We ran r2SCAN-D4/SMD//B3LYP-D4 on H₃PO₄-induced Si–F bond rupture in Si(OH)₃-F in aqueous media (with 3 extra explicit water molecules and 1 M etchant, via an associative route other than the lowest route identified) (remark: this method missed its lab check) and found that its activation free energy at 25 °C (largest rise from the reactants or any earlier minimum) is 62.8 kJ/mol.
When HfCl4 adsorbed on a full inhibitor layer of tris(dimethylamino)(methyl)silane (bound by SiMe(NMe2)3 → SiC5H15N2* + C2H6N*; 1.3 per nm²), less one molecule per cell, on bare W(110) (1.48 nm² cell, gas at 10 Pa) is calculated with transition-state theory on rev-vdW-DF2//r2SCAN+rVV10 (remark: not checked against measurements; with estimated vibrations), the common logarithm of the fraction of sites occupied by the intact molecule at equilibrium at 250 °C, disregarding reactions is 0.0.
We ran r2SCAN meta-GGA on Sr₂Au₆Zn₃ (space group No. 167) (r2SCAN-optimized geometry) and found that its Fermi velocity averaged over the Fermi surface is 7.15 ×10⁵ m/s.
We ran optB88-vdW//rev-vdW-DF2 on the reaction H2* → 2 H* on Mo(321) precovered with 16.2 Si per nm² (1.11 nm² cell) (remark: not checked against measurements) and found that its surface reaction energy ΔE, each adsorbate in its own cell is -0.27 eV.